Simulation summary

According to DFT (PBE), D in vacancy-containing Pd (c_vac = 1000 ppm, T = 180 °C, −1 GPa) (remark: positive pressure is hydrostatic tension) has an energy barrier to migration of 0.229 eV and a binding energy of the trap of 0.160 eV.